Computed values

hydroxylated monoclinic HfO2(-111), with 2.3 terminal OH and 2.3 bridging OH per nm², C atom (bonded to 2 F, and to O and Hf of the surface) of intact adsorbed CF2, coverage 0.76 per nm² | HSE06 ΔSCF on r2SCAN+rVV10 geometries (remark: not checked against measurements; at best metastable, as a reacted form is lower; a bond of the surface opens) | XPS chemical shift of C 1s vs. C bonded to 2 F in CF$_2$(g) -4.58 eV
4H-SiC, H$_\text{i}$-S$_\text{C}$ complex, 4H polytype, charge +1, on the C site with 4 Si at 1.89 Å, atom: C with 4 Si at 1.85 to 1.90 Å, 3.1 Å from the defect | HSE06 ΔSCF on r2SCAN geometries (remark: such values missed their lab check) | C 1s XPS chemical shift vs. the equivalent site in the defect-free crystal 0.57 eV | C 1s BE shift referenced to the mean over C sites in the pristine host 0.55 eV
1 ML H(fcc)/Ru(0001), C atom (bonded to 3 H and C; one of 4 alike) of intact adsorbed SiH2(NEt2)2, adsorption density 0.63 nm⁻² | RPBE ΔSCF on r2SCAN+rVV10 geometries (remark: not checked against measurements; at best metastable, as a reacted form is lower) | core-level C 1s binding-energy shift (relative to C bonded to 3 H and C in gaseous SiH2(NEt2)2, after adding the adsorbate-free surface's work function) -0.63 eV
clean NiAl(110) surface, C atom (in a molecule with no bond to the surface; bonded to 3 C and Pt) of intact adsorbed Pt(MeCp)Me3, adsorption density 1.08 nm⁻² | PBEsol ΔSCF on r2SCAN+rVV10 geometries (remark: not checked against measurements; a charge-transfer final state, so the main line may lie higher) | core-level C 1s binding-energy shift (relative to C bonded to 3 C and Pt in gaseous Pt(MeCp)Me3, after adding the adsorbate-free surface's work function) -0.75 eV
bare Mo(110), C atom (bonded to O and 2 C, and to Mo of the surface; one of 2 alike) of intact adsorbed 2,2,6,6-tetramethyl-3,5-heptanedione (enol), coverage 0.65 per nm² | PBEsol ΔSCF on r2SCAN+rVV10 geometries (remark: not checked against measurements) | core-level C 1s binding-energy shift (relative to C bonded to O and 2 C in gaseous Hthd, a mean over 2 such atoms, after adding the adsorbate-free surface's work function) -2.21 eV
α-quartz SiO2(0001) with 9.7 F per nm², C atom (bonded to 3 H and O) of intact adsorbed MeOH, adsorption density 0.70 nm⁻² | r2SCAN ΔSCF on r2SCAN+rVV10 geometries (remark: not checked against measurements) | shift in carbon 1s binding energy from that of C bonded to 3 H and O in methanol vapor 0.61 eV | initial-state part of the C 1s shift (relative to C bonded to 3 H and O in gaseous MeOH) 1.45 eV | final-state (screening) part of the C 1s shift (relative to C bonded to 3 H and O in gaseous MeOH) -0.84 eV
β-Si3N4(0001) with 6.0 NH2 and 6.0 NH per nm², C atom (in C4H15HfN4; bonded to 3 H and N; one of 4 alike) of the adsorbed product of the step N-Hf(NMe2)3* + N2H4 → N-Hf(NMe2)2(NHNH2)* + HNMe2 (earlier: Hf(NMe2)4 binds at N-H and loses NMe2 as HNMe2), coverage 0.67 per nm² | r2SCAN ΔSCF on r2SCAN+rVV10 geometries (remark: not checked against measurements; the product may have lower forms) | C 1s core-level shift (CLS) vs. C bonded to 3 H and N in gas-phase TDMAH, averaged over 8 such atoms -1.69 eV | initial state contribution to the C 1s XPS shift relative to C bonded to 3 H and N in Hf(NMe2)4 vapour, mean of 8 such atoms -0.78 eV | final-state part of the C 1s binding-energy shift vs. the mean of 8 C atoms bonded to 3 H and N in gas-phase Hf(NMe2)4 -0.91 eV
bare Ir(111), C atom (bonded to H, 2 C and Ir; one of 5 alike) of intact adsorbed (1,3-cyclohexadiene)(methylcyclopentadienyl)iridium, coverage 0.98 per nm² | PBEsol ΔSCF on r2SCAN+rVV10 geometries (remark: not checked against measurements; partly dissociated, with a bond stretched by over 18%) | core-level C 1s binding-energy shift (relative to C bonded to H, 2 C and Ir in gaseous Ir(MeCp)(chd), a mean over 5 such atoms, after adding the adsorbate-free surface's work function) -0.21 eV
hydroxylated wz-ZnO(0001) (5.6 μ-OH nm⁻²), C atom (in C5H13InNO; bonded to 2 H and 2 C) of the adsorbed product of the step O-InMe(dmp)* + H2O → O-In(OH)(dmp)* + CH4 (earlier: InMe2(dmp) binds at O-H and loses Me as CH4; dmp = 3-dimethylaminopropyl), adsorption density 0.92 nm⁻² | r2SCAN ΔSCF on r2SCAN+rVV10 geometries (remark: not checked against measurements; the slab has an unscreened polarization field; the product may have lower forms) | core-level C 1s binding-energy shift (relative to C bonded to 2 H and 2 C in gaseous InMe2(dmp)) -1.65 eV | initial-state part of the C 1s shift (relative to C bonded to 2 H and 2 C in gaseous InMe2(dmp)) -0.79 eV | final-state (screening) part of the C 1s shift (relative to C bonded to 2 H and 2 C in gaseous InMe2(dmp)) -0.86 eV
hydroxylated hexagonal La2O3(0001), with 10.0 OH per nm², C atom (bonded to O and 2 C) of intact adsorbed acetylacetone (enol), coverage 0.83 per nm² | HSE06 ΔSCF on r2SCAN+rVV10 geometries (remark: not checked against measurements; one of several forms of this termination; the surface is metastable, as it has a lower form; at best metastable, as a reacted form is lower; a bond of the surface opens; a little less sure, as it converged slowly) | shift in carbon 1s binding energy from that of carbon bonded to O and 2 C in gaseous acetylacetone at heavy-atom distances of 1.31, 1.38 and 1.49 Å -2.90 eV
clean amorphous Al$_2$O$_3$ surface, C atom (in C5H7O2; bonded to H and 2 C) of reacted acetylacetone (enol) (split into C5H7O2 (on Al) and H (on O)), adsorption density 0.90 nm⁻² | HSE06 ΔSCF on r2SCAN+rVV10 geometries (remark: not checked against measurements; one small patch, and a learned potential made the glass; other products may be lower) | ΔE$_B$(C 1s) relative to gas-phase acacH (C bonded to H and 2 C) 0.43 eV
clean (001)-oriented C54 TiSi$_2$ surface, C atom (bonded to 2 H and O, and to Si of the surface) of intact adsorbed HCHO, adsorption density 0.64 nm⁻² | r2SCAN ΔSCF on r2SCAN+rVV10 geometries (remark: not checked against measurements; the thin slab distorts; the surface is metastable, as it has a lower form) | ΔBE(C 1s) vs. C bonded to 2 H and O in HCHO(g) (adsorbate-free surface work function added) -5.26 eV | initial-state part of the C 1s shift (relative to C bonded to 2 H and O in gaseous HCHO, after adding the adsorbate-free surface's work function) -1.09 eV | final-state (screening) part of the C 1s shift (relative to C bonded to 2 H and O in gaseous HCHO, after adding the adsorbate-free surface's work function) -4.17 eV
clean Cu(111) surface, C atom (bonded to 2 H and 2 C) of intact adsorbed (3-aminopropyl)triethoxysilane, adsorption density 0.67 nm⁻² | r2SCAN ΔSCF on r2SCAN+rVV10 geometries (remark: not checked against measurements) | core-level C 1s binding-energy shift (relative to C bonded to 2 H and 2 C in gaseous APTES, after adding the adsorbate-free surface's work function) -0.41 eV | initial-state part of the C 1s shift (relative to C bonded to 2 H and 2 C in gaseous APTES, after adding the adsorbate-free surface's work function) 1.55 eV | final-state (screening) part of the C 1s shift (relative to C bonded to 2 H and 2 C in gaseous APTES, after adding the adsorbate-free surface's work function) -1.96 eV
clean Co(0001) surface, C atom (bonded to 3 H and S) of intact adsorbed MeSO3H, adsorption density 1.19 nm⁻² | r2SCAN ΔSCF on r2SCAN+rVV10 geometries (remark: not checked against measurements; at best metastable, as a reacted form is lower) | core-level C 1s binding-energy shift (relative to C bonded to 3 H and S in gaseous MeSO3H, after adding the adsorbate-free surface's work function) -1.58 eV | initial-state part of the C 1s shift (relative to C bonded to 3 H and S in gaseous MeSO3H, after adding the adsorbate-free surface's work function) 0.40 eV | final-state (screening) part of the C 1s shift (relative to C bonded to 3 H and S in gaseous MeSO3H, after adding the adsorbate-free surface's work function) -1.98 eV
O(2×1)/W(110) with threefold-hollow adsorption at θ_O = 0.5, C atom (in CO; bonded to O, and to 3 W of the surface) of reacted Mo(CO)6 (split into C5MoO5 (on O) and CO (on W)), adsorption density 0.88 nm⁻² | r2SCAN ΔSCF on r2SCAN+rVV10 geometries (remark: not checked against measurements; other products may be lower) | C 1s core-level shift (work function of the adsorbate-free surface added) with respect to C bound to O and Mo in gaseous molybdenum hexacarbonyl -3.17 eV | initial-state part of the C 1s shift (relative to C bonded to O and Mo in gaseous hexacarbonylmolybdenum, after adding the adsorbate-free surface's work function) -0.08 eV | final-state (screening) part of the C 1s shift (relative to C bonded to O and Mo in gaseous hexacarbonylmolybdenum, after adding the adsorbate-free surface's work function) -3.09 eV
hydroxylated (-111) face of monoclinic-phase ZrO$_2$ bearing 4.5 bridging OH groups per square nanometer, C atom (in C12H33HfN4; bonded to 3 H and N; one of 4 alike) of reacted Hf(NEtMe)4 (turned into C12H33HfN4 (with H from the slab, on O and Zr)), adsorption density 0.75 nm⁻² | PBEsol ΔSCF on r2SCAN+rVV10 geometries (remark: not checked against measurements; other products may be lower) | C 1s core-level shift (CLS) vs. C bonded to 3 H and N in gas-phase TEMAH, averaged over 4 such atoms -0.53 eV
TiN(111) with NH adsorbed at 100% of the lattice positions that the next N atoms would occupy, C atom (in C5H5Mg; bonded to H, 2 C and Mg; one of 5 alike) of the adsorbed product of the step N-H* + MgCp2 → N-Mg(C5H5)* + CpH, adsorption density 1.08 nm⁻² | PBEsol ΔSCF on r2SCAN+rVV10 geometries (remark: not checked against measurements; an idealized termination; the product may have lower forms; the hole is probably overscreened in this small cell) | core-level C 1s binding-energy shift (relative to C bonded to H, 2 C and Mg in gaseous MgCp2, after adding the adsorbate-free surface's work function) -2.43 eV
AlN(0001) with 3/4 ML of F (1 ML = one per top-layer Al atom), C atom (bonded to 2 H, C and Zn, and to Al of the surface; C-C 1.57 Å, C-Zn 1.96 Å, C-surface Al 2.20 Å) of intact adsorbed ZnEt2, adsorption density 1.00 nm⁻² | r2SCAN ΔSCF on r2SCAN+rVV10 geometries (remark: not checked against measurements; the slab has an unscreened polarization field; at best metastable, as a reacted form is lower; a bond of the surface opens) | core-level binding-energy shift of C 1s with respect to C bonded to 2 H, C and Zn in ZnEt2 vapor 0.80 eV | initial-state part of the C 1s binding-energy shift relative to C bonded to 2 H, C and Zn in gaseous diethylzinc 2.19 eV | final-state (screening) part of the C 1s shift (relative to C bonded to 2 H, C and Zn in gaseous ZnEt2) -1.39 eV
pristine β-Ga$_2$O$_3$(010), C atom (in C4H10Ga; bonded to 3 H and C; 2.4 Å above the adsorbate-free surface's top heavy atom) of reacted GaEt3 (split into C4H10Ga (on O) and C2H5 (on Ga)), adsorption density 0.73 nm⁻² | r2SCAN ΔSCF on r2SCAN+rVV10 geometries (remark: not checked against measurements; the surface is metastable, as it has a lower form; other products may be lower) | C 1s BE shift from TEGa vapor (reference atom: C bonded to 3 H and C) -0.22 eV | initial-state part of the C 1s shift (relative to C bonded to 3 H and C in gaseous GaEt3) 0.92 eV | final-state contribution to the C 1s core-level binding-energy shift relative to C bonded to 3 H and C in gas-phase GaEt3 -1.14 eV
clean Pd(111) surface, C atom (bonded to H, 2 C and Ru; C-C 1.43 to 1.44 Å, C-Ru 2.17 Å; one of 3 alike) of intact adsorbed Ru(EtCp)2, adsorption density 0.95 nm⁻² | r2SCAN ΔSCF on r2SCAN+rVV10 geometries (remark: not checked against measurements; partly dissociated, with a bond stretched by over 18%) | core-level C 1s binding-energy shift (relative to C bonded to H, 2 C and Ru in gaseous Ru(EtCp)2, a mean over 3 such atoms, after adding the adsorbate-free surface's work function) -0.02 eV | initial-state part of the C 1s shift (relative to C bonded to H, 2 C and Ru in gaseous Ru(EtCp)2, a mean over 3 such atoms, after adding the adsorbate-free surface's work function) 2.15 eV | final-state (screening) part of the C 1s shift (relative to C bonded to H, 2 C and Ru in gaseous Ru(EtCp)2, a mean over 3 such atoms, after adding the adsorbate-free surface's work function) -2.17 eV
SiO2 on the polar faces of 4H-SiC, C atom (bonded to 1 H at 1.09 Å and 3 Si at 1.86 to 1.87 Å; bonded to the added H; 3.9 Å into the 4H-SiC from the interface at the Si face (0001) of 4H-SiC) at a Si vacancy with added 3 H (charge -1; 3.4 Å into the 4H-SiC from the interface at the Si face (0001) of 4H-SiC) in a stack | r2SCAN ΔSCF on HSE06 geometries (remark: atoms' shifts narrowly missed their lab check; one small model of the interface) | C 1s core-level shift (CLS) referenced to the same atom in the defect-free cell -0.46 eV
bare Si(100) in the p(2×2) buckled-dimer reconstruction, C atom (bonded to 3 H and C; one of 4 alike) of intact adsorbed SiH3(NiPr2), adsorption density 0.85 nm⁻² | HSE06 ΔSCF on r2SCAN+rVV10 geometries (remark: not checked against measurements; at best metastable, as a reacted form is lower) | BE(C 1s) − BE(C 1s, C bonded to 3 H and C in SiH$_3$(NiPr$_2$) gas) -0.41 eV